DFT results

1. Sn₄SSe₂Te (R3m, rhombohedral): r2SCAN (remark: doubtful: the gap is so narrow that the bands may be inverted) electron effective mass m* 0.15 mₑ
2. Nb₅W (P4/mmm, tetragonal): MACE-MPA-0 (machine-learned potential) volume per atom 17.9 Å³/atom